R-type H-MoTe2 homobilayer undergoing interlayer translation from AbA BcB to AbA CaC registry, stacking order: bottom → top, anions: uppercase
functional: optB86b-vdW
remark: not checked against measurements
cell parameter a (kept at the isolated-layer value): 3.518 Å
electrostatic potential step change (top − bottom, in vacuum): 113.2 mV
2D ferroelectric polarization (half the magnitude of the out-of-plane dipole change per area on switching): 0.501 pC/m
C11 (2D, monolayer): 89.4 N/m
C12 (2D, monolayer): 19.7 N/m

the gas-phase dissociation SiMe3(CH2Ph) → SiMe2(CH2Ph) + CH3
functional: ωB97M-V//ωB97X-D3(BJ)
remark: not checked against measurements
BDE(0 K): 4.02 eV